Calculations on the (11-20) surface of SrGaAl2Si [P-3m1] (4.2 Å film) with PET-MAD-S 1.6 (machine-learned potential) yield a surface energy γ of 0.84 J/m2.
Calculations on the (10$\bar{1}$0) facet of trigonal ZnMg$_{2}$O$_{3}$ [P$\bar{3}$m1] (10.4 Å thin film) with rigid-ion Morse (force field) yield a surface energy γ of 2.78 J/m2.
With PBEsol, we obtain for the (110) facet of tetragonal Ti$_{2}$HfN$_{3}$ [I4/mmm] (4.3 Å thin film) a surface energy γ of 1.60 J/m2.
Calculations on the (10$\bar{1}$0) facet of hexagonal IrMn$_{3}$ [P6$_{3}$/mmc] (8.8 Å thin film) with WC (remark: doubtful: it includes the strain energy of another functional's geometry) yield a surface energy γ of 3.10 J/m2.
With PBEsol, we obtain for the (110) facet of cubic CdO [Fm$\bar{3}$m] (6.8 Å thin film) (remark: doubtful: it includes the strain energy of another functional's geometry) a surface energy γ of 1.31 J/m2. When CdO (Fm-3m) is measured, the mean surface energy is 0.5 J/m² (rough surface enthalpy from heat of dissolution of powder, heat of solution calorimetry).
Calculations on the (001) facet of orthorhombic CaC$_{2}$ [Cmcm] (4.8 Å thin film) with SevenNet-l3i5 (machine-learned potential) yield a surface energy γ of 0.66 J/m2.
With PBE, we obtain for the (010) facet of orthorhombic VWO$_{4}$ [Cmmm] (13.7 Å thin film) a surface energy γ of 0.69 J/m2.
With PET-OMat-S (machine-learned potential), we obtain for the (111) surface of YB6 [Pm-3m] (9.3 Å film) a surface energy γ of 1.43 J/m2.
With r2SCAN, we obtain for the (100) facet of orthorhombic MoW$_{2}$Ge$_{2}$Si$_{4}$ [Fmm2] (9.2 Å thin film) a surface energy γ of 2.15 J/m2.
With PBE, we obtain for the (0001) facet of C40 NbGe$_{2}$ (11.4 Å thin film) a surface energy γ of 1.74 J/m2.
Calculations on the (111) facet of vacancy-ordered double perovskite SnCs$_{2}$Cl$_{6}$ (12.4 Å thin film) with PBE yield a surface energy γ of 0.06 J/m2.
Calculations on the (110) facet of zinc-blende ZnSe [F$\bar{4}$3m] (5.9 Å thin film) with Stillinger-Weber (force field) yield a surface energy γ of 0.95 J/m2. Measurements on it find a surface energy of 0.6 J/m² ((110) face, fracture energy, fracture experiments).
Calculations on the (10-10) surface of Cu2InGaO4 [P-3m1] (5.4 Å film) with PBEsol yield a surface energy γ of 0.65 J/m2.
With PBE, we obtain for the (100) facet of tetragonal LaSbOSe$_{2}$ [P4/nmm] (6.1 Å thin film) a surface energy γ of 0.65 J/m2.
With PBEsol, we obtain for the (010) surface plane of Cd3SSeTe [Cm] (8.7-Å-thick slab) a surface energy γ of 0.31 J/m2.
Calculations on the (110) facet of rock-salt HfC [Fm$\bar{3}$m] (9.8 Å thin film) with PET-OMat-S (machine-learned potential) yield a surface energy γ of 3.32 J/m2. When HfC (phase not stated) is measured, the mean surface energy is 1.825 J/m² (1773 K, multiphase equilibrium).